First-principles data

Mn17Ge3As4 [P4mm, no. 99] | r2SCAN | shear modulus 39 GPa | Young's modulus of elasticity 96 GPa
Nb22Se5S6 [C2/m, no. 12] | r2SCAN+rVV10 | shear modulus 62 GPa | Young's modulus of elasticity 156 GPa
SnIrAs [Pmn21, no. 31] | r2SCAN+rVV10 | shear modulus 90 GPa | Young's modulus of elasticity 224 GPa
Ga3Ni8Fe [P4/mmm, no. 123] | r2SCAN | shear modulus 89 GPa | Young's modulus of elasticity 231 GPa
Cu4Hf8NaSi8As4Te2Se2Cl [I4/mmm, no. 139] | r2SCAN+rVV10 | shear modulus 49 GPa | Young's modulus of elasticity 121 GPa
Sm2O2(CO3) [C2/c] | r2SCAN | shear modulus 61 GPa | Young's modulus of elasticity 159 GPa
rubidium aluminate (RbAlO2) [Fd-3m, no. 227] | r2SCAN | shear modulus 47 GPa | Young's modulus of elasticity 122 GPa
TlSbO2 [C2/c, no. 15] | r2SCAN+rVV10 | shear modulus 17 GPa | Young's modulus of elasticity 42 GPa
Os4Nd3SrSi12 [Imm2, no. 44] | r2SCAN | shear modulus 64 GPa | Young's modulus of elasticity 163 GPa
LiCuAlBS4 [Pc] | r2SCAN | shear modulus 39 GPa | Young's modulus of elasticity 100 GPa
Ti2ScO5 [Cc, no. 9] | r2SCAN+U | shear modulus 86 GPa | Young's modulus of elasticity 224 GPa
Re2Mo3Ba3Rb2O20 [I41/a, no. 88] | r2SCAN | shear modulus 19 GPa | Young's modulus of elasticity 49 GPa